{"formula": "Σ7(321)[-111] symmetric tilt GB of CsCl-type NiAl with P replacing Al", "case": "solute concentration per unit boundary area: 3.26 nm⁻²", "xc": "r2SCAN + Landauer transport", "remark": "this method missed its lab check on pure metals' clean boundaries; may not be converged", "RA_doped − RA_clean [fΩ m²]": 0.148, "specific resistance [fΩ m²]": 0.888, "average reflection probability R [%]": 48.1, "Landauer conductance per unit area [×10¹⁵ S/m²]": 0.5424}
{"formula": "C at the (10-12)[1-210] symmetric tilt grain boundary in hcp Ru", "case": "interstitial, 2.92 solute atoms per nm²", "xc": "PBEsol + Landauer transport", "remark": "the same calculation in r2SCAN missed its lab check on pure metals' clean boundaries; may not be converged", "RA_doped − RA_clean [fΩ m²]": 0.001, "specific resistance [fΩ m²]": 0.545, "average reflection probability R [%]": 48.5, "Landauer conductance per unit area [×10¹⁵ S/m²]": 0.8901}
{"formula": "Sc-decorated Σ5 (210)[001] symmetric tilt GB in face-centred cubic Rh", "case": "substitutional solute on the Rh site, 3.1 atoms nm⁻²", "xc": "r2SCAN + Landauer transport", "remark": "this method missed its lab check on pure metals' clean boundaries; may not be converged", "RA_doped − RA_clean [fΩ m²]": 0.168, "specific resistance [fΩ m²]": 0.476, "average reflection probability R [%]": 52.9, "Landauer conductance per unit area [×10¹⁵ S/m²]": 1.110}
{"formula": "H-decorated Σ5 (210)[001] symmetric tilt GB in face-centred cubic Ir", "case": "interstitial solute, areal density 1.21 nm⁻²", "xc": "r2SCAN + Landauer transport", "remark": "this method missed its lab check on pure metals' clean boundaries; may not be converged", "RA_doped − RA_clean [fΩ m²]": -0.008, "specific resistance [fΩ m²]": 0.450, "average reflection probability R [%]": 48.0, "Landauer conductance per unit area [×10¹⁵ S/m²]": 1.068}